DFT results

formula  space group  system  expt.  theory  me* [m0]
zinc-blende CdTe  F-43m  +3% uniaxial strain along [001]  unstrained CdTe (zincblende, F-43m): electron mass = 0.11 m_e (300 K)  DFT-r2SCAN  0.09